Calculated properties

[PBEsol] Ru(0001) with hcp-site O at one-quarter-monolayer coverage in a (2×2) arrangement, band of the rock of CH3 bonded to O (2 modes per cell) at the reacting site after the step MeOH → OMe* + H* (MeOH dissociates at a bond to H), simulation cell of 1.0 nm² (remark: not checked against measurements; the product may have lower forms): absolute IR intensity A per cell (E-field perpendicular to the surface) = 0.1 km/mol
[r2SCAN+rVV10] alpha-cristobalite SiO2 (101) surface carrying 4.9 × 10¹⁴ single silanols/cm², band of the bend of OH bonded to Si (mixed with the bend of OH bonded to B; one mode per cell) at the reacting site after the step B-O-H* + Hf(NMe2)4 → B-O-Hf(NMe2)3* + HNMe2 (earlier: BCl3 binds at O-H and loses Cl as HCl, then H2O replaces the grafted group's Cl with OH, releasing HCl (twice)), simulation cell of 1.6 nm² (remark: not checked against measurements; the product may have lower forms): absolute IR intensity A per cell (E-field perpendicular to the surface) = 62 km/mol
[PBEsol] otherwise clean Si(111)-2×2 with adatoms, band of the bend of GeH bonded to three Si (mixed with the bend of SiH bonded to four Si; 2 modes per cell) at the reacting site before the step H* + H* → H2(g) (at an adatom and the nearest rest atom (Si-H and Ge-H)), 1.5 nm² cell (remark: not checked against measurements; rough, from few k-points): sum of the two in-plane components of the infrared intensity per cell = 810 km/mol
[r2SCAN+rVV10] β-Si3N4(0001) functionalized with NH2 at 6.0/nm² and NH at 6.0/nm², band of the skeletal bend at CH bonded to two C and Ru (mixed with the skeletal bend at Ru bonded to six C and N; skeletal bend at C bonded to O and Ru; the lower in wavenumber of 2 such; 2 modes per cell) at the reacting site after the step Ru(chd)(CO)3 → Ru(chd)(CO)2* + CO (chd = 1,3-cyclohexadiene), simulation cell of 1.5 nm² (remark: not checked against measurements; the product may have lower forms): absolute IR intensity A per cell (E-field perpendicular to the surface) = 10 km/mol
[PBEsol] amorphous HfO2 with a surface OH density of 6.7 nm⁻², band of the symmetric Hf-O stretch of OH bonded to two Hf (2 modes per cell) at the reacting site after the step O-H* + HfCl4 → O-HfCl3* + HCl, simulation cell of 1.2 nm² (remark: not checked against measurements; one small patch, and a learned potential made the glass; the product may have lower forms; less sure, as it couples to atoms that were held): absolute IR intensity A per cell (E-field perpendicular to the surface) = 2.3 km/mol
[rev-vdW-DF2] AlN(10-10) with 1 ML OH atop surface Al and 1 ML H atop surface N (one per site), band of the N-H stretch of hydrogen-bonded NH bonded to three Al (one mode per cell) at the reacting site after the step O-H* + HfCl4 → O-HfCl3* + HCl, simulation cell of 0.9 nm² (remark: not checked against measurements; the product may have lower forms): absolute IR intensity A per cell (E-field perpendicular to the surface) = 28 km/mol
[PBEsol] GaAs(110) with 1 ML OH atop surface Ga and 1 ML H atop surface As (one per site), band of the bend of OH bonded to Ga (mixed with the rock of CH3 bonded to Si; the lower in wavenumber of 2 such; 2 modes per cell) at the reacting site after the step O-H* + SiMe3(NMe2) → O-SiMe3* + HNMe2, simulation cell of 1.4 nm² (remark: not checked against measurements; the product may have lower forms; rough, from few k-points): sum of the two in-plane components of the infrared intensity per cell = 270 km/mol
[r2SCAN+rVV10] clean Ir(111), band of the symmetric C-H stretch of CH3 bonded to C (the lower in wavenumber of 2 such; one mode per cell) at the reacting site after the step ZnEt2 → ZnEt* + Et*, simulation cell of 1.0 nm² (remark: not checked against measurements; noisy force constants; the product may have lower forms): absolute IR intensity A per cell (E-field perpendicular to the surface) = 0.0 km/mol
[r2SCAN+rVV10] amorphous InGaZnO4 with 6.9 OH per nm², band of the rock of CH3 bonded to C (mixed with the rock of CH2 bonded to C and O; the highest in wavenumber of 3 such; 3 modes per cell) at the reacting site after the step O-H* + Si(OEt)4 → O-Si(OEt)3* + EtOH, 1.2 nm² cell (remark: not checked against measurements; one small patch, and a learned potential made the glass; the product may have lower forms): absolute IR intensity A per cell (E-field perpendicular to the surface) = 6.1 km/mol
[r2SCAN+rVV10] clean Mo(110), band of the symmetric Ru-C stretch of CH bonded to two C and Ru (mixed with the symmetric Mo-Ru stretch of Ru bonded to five C and four Mo; one mode per cell) at the reacting site after the step RuCp2 → Ru(C5H5)* + C5H5*, simulation cell of 1.1 nm² (remark: not checked against measurements; the product may have lower forms): absolute IR intensity A per cell (E-field perpendicular to the surface) = 0.2 km/mol
[r2SCAN+rVV10] bare Co(0001), band of the symmetric Co-Cl stretch of Cl bonded to three Co (mixed with the motion of the slab's own bonds; Mo-Cl stretch of Cl bonded to two Co and Mo; one mode per cell) at the reacting site after the step MoCl5 → MoCl4* + Cl*, 0.8 nm² cell (remark: not checked against measurements; the product may have lower forms): absolute IR intensity A per cell (E-field perpendicular to the surface) = 1.9 km/mol
[r2SCAN+rVV10] clean Rh(111), band of the C-H stretch of CH bonded to two C and Rh (the higher in wavenumber of 2 such; 4 modes per cell) at the reacting site before the step C5H5* + H* → CpH (earlier: CpH dissociates at a bond to H), simulation cell of 1.0 nm² (remark: not checked against measurements): absolute IR intensity A per cell (E-field perpendicular to the surface) = 0.6 km/mol